DFT results

DFT-HSE06 predicts that SrReO3 (C2/m) has a calculated lowest direct bandgap of 1.84 eV, a calculated band gap including spin-orbit coupling of 1.79 eV and a calculated direct band gap with SOC of 1.79 eV.
DFT-HSE06 gives C22H22CuN8O4 (P-1) a calculated lowest direct bandgap of 3.71 eV.
DFT-HSE06 gives Na4MgF6 (R-3c) a calculated lowest direct bandgap of 8.62 eV and a calculated band gap including spin-orbit coupling of 8.50 eV.
DFT-HSE06 predicts that KCO2N6 (P-1) has a calculated lowest direct bandgap of 4.24 eV and a calculated band gap including spin-orbit coupling of 4.24 eV.
DFT-HSE06 gives Ag3CuRh2O6 (C2/m) a calculated lowest direct bandgap of 1.20 eV.
DFT-HSE06 gives K2TiF6 (P-3m1) a calculated lowest direct bandgap of 7.15 eV and a calculated band gap including spin-orbit coupling of 7.15 eV.
GW (G₀W₀@r2SCAN) predicts that V2MoO8 (Cmm2) has a calculated lowest direct bandgap of 2.63 eV, a quasiparticle renormalization factor Z at the VBM of 0.71, a CBM quasiparticle weight Z of 0.74, a calculated band gap including spin-orbit coupling of 2.19 eV and a calculated direct band gap with SOC of 2.63 eV.
DFT-HSE06 predicts that K3Y2CrSe6 (C2/m) has a calculated lowest direct bandgap of 2.21 eV.